First-principles data

Mg3O7Sn2 (space group No. 36), (1 0 0)-oriented surface, top layer O, then Mg, from the bulk band edges; HSE06; EA: 3.52 eV